DFT results

r2SCAN+rVV10 predicts that cubic aluminum arsenide (111)B grown on trigonal lanthanum oxide (0001), coincidence cell 2 has a work of separation of 1.33 J/m², a shortest distance across of 1.72 Å and an interface dipole of 0.700 eV. r2SCAN+rVV10 gives P63/mcm Zr5Si3(10-10) on P-6m2 WC(10-11), fit 2 a work of separation of 4.44 J/m², a shortest distance across of 2.29 Å and a contact potential of -0.656 eV. r2SCAN+rVV10 predicts that cubic calcium fluoride (111) grown on trigonal hafnium diselenide (0001) has a work of separation of 0.296 J/m², a shortest distance across of 3.38 Å and an interface dipole of 0.258 eV. r2SCAN+rVV10 predicts that orthorhombic BaSiN₂(010) grown on orthorhombic OsAs₂(010) has a work of separation of 0.677 J/m², a shortest distance across of 3.32 Å and an interface dipole of -3.40 eV. r2SCAN+rVV10 predicts that monoclinic indium niobate (010) grown on orthorhombic distrontium germanide (100) has a work of separation of 1.56 J/m², a shortest distance across of 2.38 Å and an interface dipole of 1.60 eV. r2SCAN+rVV10 gives hexagonal Ru₇B₃(10-10) grown on 413 MAX phase AlTi₄N₃(0001) a work of separation of 5.83 J/m², a shortest distance across of 2.41 Å and a contact potential of -0.100 eV. r2SCAN+rVV10 gives F-43m AlAs(100) on F-43m ZnTe(110) a work of separation of 0.627 J/m², a shortest distance across of 2.42 Å and an interface dipole of -0.129 eV. r2SCAN+rVV10 predicts that C2/c SrSiO3(10-1) on R-3 SbI3(0001) has a work of separation of 0.353 J/m², a shortest distance across of 2.01 Å and an interface dipole of -0.561 eV. r2SCAN+rVV10 predicts that tetragonal titanium trialuminide (112) grown on trigonal calcium metaantimonate (10-12) (remark: this method failed a lab check: work of separation) has a work of separation of 2.52 J/m². r2SCAN+rVV10 predicts that P63/mmc MoSe2(0001) on Pnma SnS(100) has a work of separation of 0.384 J/m², a shortest distance across of 3.47 Å and an interface dipole of 0.176 eV. r2SCAN+rVV10 gives α-Al(111) grown on cubic vanadium dihydride (111) a work of separation of 1.84 J/m², a shortest distance across of 1.86 Å and a contact potential of -0.391 eV. r2SCAN+rVV10 predicts that R3m ZrCl2(0001) on Fddd Ag2SO4(001) has a work of separation of 0.343 J/m², a shortest distance across of 3.07 Å and an interface dipole of -0.550 eV. r2SCAN+rVV10 gives cubic boron nitride (110) grown on cubic germanium(111), coincidence cell 2 a work of separation of 1.00 J/m², a shortest distance across of 2.18 Å and an interface dipole of 0.136 eV. r2SCAN+rVV10 gives cubic lanthanum hafnate (110) grown on tetragonal CdZnTe₂(100) [zincblende (110)] a work of separation of 0.485 J/m², a shortest distance across of 1.91 Å and an interface dipole of -1.22 eV. r2SCAN+rVV10 gives F-43m SiC(110) on I-42d AgAlTe2(110) a work of separation of 1.30 J/m², a shortest distance across of 1.99 Å and an interface dipole of 0.365 eV. r2SCAN+rVV10 predicts that hexagonal cobalt(0001) grown on tetragonal tin(100) has a work of separation of 2.56 J/m², a shortest distance across of 2.51 Å and a contact potential of 0.969 eV. r2SCAN+rVV10 gives Cmc21 SrBi2Ta2O9(110) on P63/mmc WSe2(0001) a work of separation of 0.293 J/m², a shortest distance across of 2.87 Å and an interface dipole of 0.159 eV. r2SCAN+rVV10 gives F-43m InP(110) on P-3m1 Mg3Nb6O11(01-12) a work of separation of 1.42 J/m², a shortest distance across of 2.28 Å and an interface dipole of 1.03 eV. r2SCAN+rVV10 predicts that hexagonal cobalt(10-10) grown on tetragonal AlInAs₂(100) [zincblende (110)], coincidence cell 2 (remark: this method failed a lab check: work of separation) has a work of separation of 2.10 J/m². r2SCAN+rVV10 predicts that Fm-3m HfO2(111) on Fm-3m PbSe(100) has a work of separation of 0.508 J/m², a shortest distance across of 2.45 Å and an interface dipole of 0.353 eV. r2SCAN+rVV10 predicts that P63/mmc MoSe2(0001) on P-3m1 SrMg2Sb2(10-11) has a work of separation of 0.365 J/m², a shortest distance across of 2.82 Å and an interface dipole of 0.369 eV. r2SCAN+rVV10 predicts that tetragonal Nb₅Se₄(110) grown on fcc copper(100), coincidence cell 2 has a work of separation of 1.59 J/m², a shortest distance across of 2.42 Å and a contact potential of -0.857 eV. r2SCAN+rVV10 gives tetragonal Ba₂ZnN₂(001) grown on hexagonal tungsten diselenide (0001), coincidence cell 2 a work of separation of 0.585 J/m², a shortest distance across of 3.47 Å and an interface dipole of -2.39 eV. r2SCAN+rVV10 gives orthorhombic titanium monosilicide (210) grown on cubic MgAg(100) a work of separation of 1.90 J/m², a shortest distance across of 2.44 Å and a contact potential of 0.206 eV.